When Ba2AuScO4 (space group P4/mmm) is calculated with r2SCAN, the V/N is 17.7 Å³ per atom.
When CeSm3N4 (space group Cmmm) is calculated with r2SCAN, the V/N is 16.1 Å³ per atom.
When VRh2Zn (space group Pmmm) is calculated with r2SCAN, the V/N is 13.4 Å³ per atom.
When Na3ThTi2Te6 (space group C2/m) is calculated with r2SCAN+rVV10, the V/N is 29.1 Å³ per atom.